Computed values

| crystal | symmetry | system | theory | remark | result |
|---|---|---|---|---|---|
| orthorhombic ZnGePAs | I212121, orthorhombic | in the unit cell of ZnSnPAs | PBE | - | average nearest-neighbor distance 2.498 Å; average distance from the Ge site to its 4 nearest neighbors 2.510 Å |
| trigonal SnPtS4 | P-3m1, trigonal | - | PBE+D3(BJ) | - | atomic volume 20.1 Å³ per atom |
| WMo3O12 | - | 2D form, +0.5% in-plane uniaxial strain perpendicular to the shortest lattice vector | PBEsol | - | E(ε) − E(0) 0.119 meV per atom; uniaxial membrane stress (negative in compression) 0.926 N/m |
| trigonal PtSeTe | P3m1, trigonal | P = 2 GPa | PBE+D3(BJ) | without LO-TO splitting | top zone-centre optical mode 193 cm^-1 |
| ZrTe2I2 | - | sheet | HSE06@PBE | - | ionization potential 5.67 eV |
| InP | P63mc | on the lattice of InAs | SevenNet-0 (machine-learned potential) | - | lowest q = 0 optical phonon frequency ν_opt (minus sign if imaginary) 58.07 cm^-1 |
| cubic Sn2BiTaO6 | Fm-3m, cubic | - | MACE-MPA-0 (machine-learned potential) | - | ΔHf -1.71 eV/atom |
| In2Ga2Se3Te | Fmm2 | +3.6% shear strain between [010] and [001] | PBEsol | - | E(ε) − E(0) 1.206 meV per atom; τ 0.505 GPa |
| cubic Rb3FeF6 | Fm-3m, cubic | - | PBE+U | - | atomic volume 19.7 Å³ per atom |
| Mo4SeTe7 | Pm | +1.5% biaxial strain in the (001) plane | GLLB-SC | - | mh* (harmonic average over directions) 1.790 m0 |
| Al2CS | P3m1 | -0.8% biaxial strain in the (11-20) plane | PBEsol | - | lattice parameter a 3.418 Å; lattice constant c 5.978 Å; theoretical density 2.676 g/cm^3; average nearest-neighbor distance 2.029 Å; shortest Al–X distance (X in the first shell) 1.903 Å; maximum first-shell bond length around aluminum 2.011 Å |
| tetragonal molybdenum monoarsenide (MoAs) | I41md, tetragonal | - | SCAN | - | near-Fermi-level density of states (DOS, window half-width ≈ 0.2 eV) 0.629 states/eV per atom; average Fermi velocity 3.811 10⁵ m/s |